At the PET-OMat-S (machine-learned potential) level, ordered InGa<sub>0.5</sub>Al<sub>0.5</sub>S<sub>3</sub> [R3] (R3 order with 12% unlike pairs) shows a relative energy vs. the R3 ordering with 75% heteroatomic pairs of -0.191 meV per atom. According to DFT-r2SCAN, AlScGa<sub>2</sub>O<sub>6</sub> [R3] (R3 order with 88% unlike pairs) (remark: doubtful: it includes the strain energy of another functional's geometry) has a relative energy vs. the R3 ordering with 75% heteroatomic pairs of 4.397 meV per atom.